Simulation summary

## Sr2CaSbBO3 (P63/m)
HSE06 results
calculated smallest direct gap: 3.04 eV
calculated band gap with SOC: 2.79 eV

## ZnSb2O4 (Pnma)
HSE06 results
calculated smallest direct gap: 3.03 eV

## NaSr4SiS4 (Pban)
HSE06 results
calculated smallest direct gap: 1.76 eV
calculated band gap with SOC: 1.53 eV

## Fe2O3 (Pbcn)
HSE06 results
calculated smallest direct gap: 4.25 eV
ρ: 3.34 g/cm³
energy above the lowest-energy combination of other phases: 66 meV atom⁻¹
measured: Fe2O3 (corundum, R-3c): smallest direct gap 2.58 eV (photoelectrochemical spectral response); Fe2O3 (haematite (α), R-3c): density 5.3 g/cm³

## LiFeO2 (Fd-3m)
r²SCANh results
calculated smallest direct gap: 2.49 eV
ρ: 4.37 g/cm³
energy above the lowest-energy combination of other phases: 29 meV atom⁻¹
measured: LiFeO2 (cubic, Fm-3m): density 4.368 g/cm³ (single crystal)

## NaSn2O3(OH)3 (Cm)
HSE06 results
calculated smallest direct gap: 4.58 eV

## Si3C3H (R-3m)
HSE06 results
calculated smallest direct gap: 3.52 eV

## BaPbBiSbO6 (P21)
HSE06 results
calculated smallest direct gap: 3.56 eV
calculated band gap with SOC: 2.75 eV

## CuAl2O4H (R-3m)
r²SCAN+U results
calculated smallest direct gap: 3.70 eV

## RbTaNb2O8 (Cmcm)
HSE06 results
calculated smallest direct gap: 4.36 eV

## LaAsO4 (I41/a)
HSE06 results
calculated smallest direct gap: 6.35 eV
ρ: 5.79 g/cm³
energy above the lowest-energy combination of other phases: 9 meV atom⁻¹

## Ba4Zn4Ge19 (R3)
HSE06 results
calculated smallest direct gap: 0.62 eV
calculated band gap with SOC: 0.53 eV